Simulation summary

Calculations on the (100) surface of KNaSe (space group Pnma) (8.1 Å film) with r²SCAN yield an electron affinity (EA) of 1.43 eV.
Calculations on the AlWMo(1 0 0) surface (space group I4mm) (t_film = 4.8 Å) with r²SCAN yield a surface formation energy of 3.09 J/m2.
Calculations on the (110) surface of CsCl-type CoSi (space group Pm-3m) (9.7 Å film) with PBEsol yield a surface formation energy of 1.13 J/m2.
Calculations on the (100) surface of epsilon-Ti2N (space group P42/mnm) (7.4 Å film) with LDA (remark: doubtful: it includes the strain energy of another functional's geometry) yield a surface formation energy of 3.42 J/m2.
With PBE+D3(BJ), we obtain for Nb2Sn2S5ClSe2 (space group Cm) (dopants on nearby sites) a shortest Cl–Cl distance of 3.307 angstrom.
Calculations on a (110) film of SiO2 (about 12 Å thick, with Se for the outermost O) with PBEsol yield an E_vac − EF of 3.39 eV.
Calculations on a neutral germanium vacancy (site 4 of 7) in SnGe7 (space group P3m1) (supercell of 32 atoms) with r²SCAN yield a mean outward relaxation of the nearest neighbours around the defect of -0.123 angstrom and a largest host-atom relaxation distance of 0.410 angstrom.
Calculations on Y2Sc2AlInN6 (space group C2) with mBJ yield a hole effective mass (harmonic mean over directions) of 0.655 m_0.
With r2SCAN+rVV10, we obtain for a 2D slab of Bi2Sb2STeSe4 (space group Pm) (N = 2 layers) (remark: doubtful) an electron affinity (EA) of 5.32 eV.
Calculations on B substituting for N (site 1 of 3) in Zr6CN3 (space group R3) (1 in 9) with LDA (remark: doubtful: it includes the strain energy of another functional's geometry) yield a ΔE_sub of 3.73 eV.
With MACE-MPA-0 (machine-learned potential), we obtain for neutral antisite tin on the germanium sublattice in SnGeO2 (space group P4/nmm) (32-atom cell, chemical potentials of the pure elements) (remark: doubtful: it includes the strain energy of another functional's geometry) a formation energy of -0.42 eV.
Calculations on a zirconium substitutional on tungsten (next to 4 Ge and 6 Si) in WSiGe (space group Pmmn) (12.5% Zr substitution) with PBE yield a density of electronic states g(E) within roughly 0.4 eV on either side of the Fermi level of 0.265 states/eV per atom.
With PBE+D3(BJ), we obtain for HfZrS2Te2 (space group Pm) a lattice parameter along the a axis of 6.227 angstrom, a lattice parameter b of 3.743 angstrom, a lattice parameter c of 6.492 angstrom, a density of 6.465 g/cm^3, a ⟨dNN⟩ of 2.647 angstrom and a β (conventional cell) of 90.05 °.
With PBE, we obtain for the (001) surface of FeAsS (space group P21/c) (10.5 Å film) (remark: doubtful: it includes the strain energy of another functional's geometry) a surface formation energy of 1.30 J/m2.
With PET-OMat-S (machine-learned potential), we obtain for Ti substituting for Sn (8-fold site) in shandite-type Ni3Sn2S2 (space group R-3m) (1 in 8) a ΔE_sub of 0.04 eV.
Calculations on Ta3NbO10 (space group Cm) with SevenNet-l3i5 (machine-learned potential) yield an atomic volume of 14.2 Å^3/atom.